Calculated properties

When Mg_Ga near the a-HfO$_2$/a-InGa$_3$Zn$_2$O$_8$ interface (distance to interface 2 = 0.5 Å, in a-InGa$_3$Zn$_2$O$_8$, O coordination number 4) is calculated with r2SCAN (remark: one site in one model; a metastable level in HSE06; the same calculation in HSE06 missed its lab check), the transition level above valence band of amorphous InGa3Zn2O8 (0/-1) is 0.24 eV.
When near-interfacial O_i defect in an a-Al$_2$O$_3$/a-InGa$_3$Zn$_2$O$_8$ stack (site in a-InGa$_3$Zn$_2$O$_8$ at 6.9 Å from interface no. 2, bound to 2 O in the +2 state and to 1 Ga plus 2 In in the -2 state) is calculated with HISS (remark: one site in one model; the same calculation in HSE06 missed its lab check), the transition level above valence band of amorphous InGa3Zn2O8 (+2/+1) is 1.62 eV and the transition level above valence band of amorphous InGa3Zn2O8 (+1/0) is 1.94 eV.